Calculated properties

Formula, System, Method, Remark, Result
α-aluminum oxide, "Zn dopant on an Al site paired with a Zn dopant on an Al site, charge +1, spin 3/2, about C1 symmetry, nucleus: O with 2 Al at 1.87 to 1.95 Å and 2 Zn at 1.99 to 2.05 Å, with the most spin", PBEsol on HSE06 geometries, the ground state is unsure, ¹⁷O A_iso -4.28 MHz; anisotropic part b of the ¹⁷O hyperfine interaction (A∥ = a_iso + 2b) -14.3 MHz; e²qQ/h for ¹⁷O -5.78 MHz; ∫(ρ↑ − ρ↓) dV over the atom's Voronoi cell 0.349 electrons
amorphous ternary oxide containing gallium and zinc in a mole ratio of 5 to 1, "O atom (bonded to 2 Ga and 1 Zn; 3.94 Å from the defect) at interstitial H (charge +1; as a hydroxyl; nearest metals Ga at 2.5 Å, Ga at 2.5 Å, Ga at 2.8 Å, Zn at 3.1 Å and Zn at 3.3 Å)", HSE06 on r2SCAN geometries, such values missed their lab check; a learned potential made the glass, nuclear quadrupole coupling constant C_Q of ¹⁷O 6.70 MHz
(2×1)-reconstructed Si₀.₅Ge₀.₅(100) surface with each dimer atom terminated by one hydrogen atom, "etch step Cl2(g) → Cl (on a further Si) + Cl (on the site's neighbour Si), with the surface's Si-Si parted, and Si-H formed (the first reaction of Cl2 near the Si-Si back bond of (*GeH)(*Si)2SiH), near the site: one Si that starts bonded to Si at 2.35, Ge at 2.38, Ge at 2.40 and Ge at 2.41 Å, 1.22 nm² cell", transition-state theory on RPBE//r2SCAN+rVV10, r2SCAN+rVV10 missed its lab check on barriers; another bond may react more easily; one random arrangement of the alloy; the path was followed in a higher electronic state, log10 of the rate of passage through the TS in s⁻¹ per free site from the gas-phase reactant at 1 Torr and 25 °C -3.5; log10 of the rate of passage through the TS in s⁻¹ per free site from the gas-phase reactant at 1 Torr and 250 °C -0.7; log10 of the rate of passage through the TS in s⁻¹ per free site from the gas-phase reactant at 1 Torr and 600 °C 1.0
InF₃ surface with (01-12) orientation, "ligand transfer F* + AlH(CH3)2 → H* + AlF(CH3)2, which hands H to a top In atom (originally bonded to 6 F), 1.17 nm² supercell", HSE06-D3(BJ)//r2SCAN+rVV10, r2SCAN+rVV10 missed its lab check on barriers; no saddle was found; the barrier from the intact adsorbed state is unknown, "overall activation energy with desorption included, taken as the largest climb from any state to a later one 1.82 eV"